crystal; space group; case; theory; remark; result
SnGaPt4; P4/mmm, tetragonal; (101) surface plane, 10.2 Å film; DFT-r2SCAN; -; work function 5.06 eV
VTi7C4; R3m, rhombohedral; -; DFT-r2SCAN; -; "lattice constant a 6.040 Å; lattice constant c 14.86 Å"
Mg2Hg6SeSTe6; Pm; -; DFT-HSE06; doubtful: it includes the strain energy of another functional's geometry; energy of mixing from MgHg3SeTe3 and MgHg3STe3 in the R3m structure -0.885 meV/atom
NbTaN; P2_1/m, monoclinic; (010) surface plane, 9.3 Å film; HSE12; -; computed band gap 0.00 eV
ordered Sn0.5GeSi1.5C; Pm, monoclinic; -; DFT-r2SCAN; -; "reflectance at 589 nm 39.12 %; refractive index at 589 nm 3.841; extinction coefficient at 589 nm 1.343; refractive index at 193 nm 1.380; extinction coefficient at 193 nm 2.709"
IrLa2MgO6; P2_1/c, monoclinic; (010) surface plane, 5.6 Å film; HISS; doubtful: this k-mesh is coarse for a metal; electron affinity 3.39 eV
KPbP; P63mc; (11-20) surface, 4.1 Å film; HISS; -; computed smallest direct gap 1.636 eV
In3PAsSb; P-4m2, tetragonal; neutral indium-on-arsenic antisite defect (In_As), 24-atom cell; Hartree-Fock; doubtful; net spin moment of the cell 0.000 μB
AlAg2PtMo12; P2/m, monoclinic; neutral molybdenum-on-silver antisite defect (Mo_Ag) (site 2 of 2), 32-atom cell; DFT-HSE06; -; density of states within about 0.4 eV of the Fermi level 0.610 states/eV per atom
AuPd5; C2/m, monoclinic; (100) surface plane, 4.5 Å film; HSE12; doubtful: it includes the strain energy of another functional's geometry; surface energy 1.22 J/m2
BiCu3S4; I-42m, tetragonal; -; r2SCAN+rVV10; -; density of states within about 0.4 eV of the Fermi level 0.576 states/eV per atom
Mo2W2V7; C2/m, monoclinic; (100) surface plane, 16.2 Å film; DFT-PBEsol; -; computed band gap 0.00 eV
ordered CdS0.25Se0.5Te0.25; R3m, rhombohedral; neutral cadmium vacancy (V_Cd) (next to 3 S and 1 Se), 32-atom cell, from the pure elements; revTPSS; doubtful: it includes the strain energy of another functional's geometry; defect formation energy 3.01 eV
Zn2Ir2B; P4/mbm, tetragonal; (100) surface plane, 8.5 Å film; DFT-r2SCAN; -; work function 4.33 eV
Bi2Pd9Hf; P4/mmm, tetragonal; neutral interstitial nitrogen atom (N_i), 24-atom cell; DFT-HSE06; -; density of states within about 0.4 eV of the Fermi level 0.348 states/eV per atom
GdTe2; P4/nmm, tetragonal; (100) surface plane, 8.8 Å film; DFT-r2SCAN; -; ionization energy 5.12 eV
NaF3; R-3m, rhombohedral; (11-20) surface plane, 5.6 Å film; SevenNet-l3i5 (machine-learned potential); -; surface energy 0.27 J/m2
W3Mo2Si10; I4/mmm; -; TPSS; -; density of states within about 0.4 eV of the Fermi level 0.119 states/eV per atom
Sr2SbBr; -; (001) film, about 10 Å thick ({100} on the underlying cubic axes); DFT-HSE06; -; computed band gap 1.62 eV
ZrTi5BSb2; Amm2; -; vdW-DF-C09; -; computed band gap 0.00 eV
Sr2BaS3; Immm, orthorhombic; fluorine at the sulfur position (F_S) (site 1 of 2), 1 in 15; DFT-HSE06; -; "computed widest gap near the Fermi level 3.291 eV; computed gap between filled and empty levels 0.000 eV"
Ag3Al5; P2/m; neutral Al interstitial, 32-atom cell, Ag-rich; DFT-r2SCAN; doubtful; defect formation energy 2.63 eV
Cu2SiTe4; I-42m, tetragonal; neutral copper vacancy (V_Cu), 35-atom cell, from the pure elements; DFT-PBEsol; -; defect formation energy 0.67 eV
Sn3GeO5; P2_1, monoclinic; neutral tin vacancy (V_Sn) (site 3 of 3), 36-atom cell; DFT-HSE06; -; "computed widest gap near the Fermi level 2.330 eV; computed gap between filled and empty levels 2.330 eV"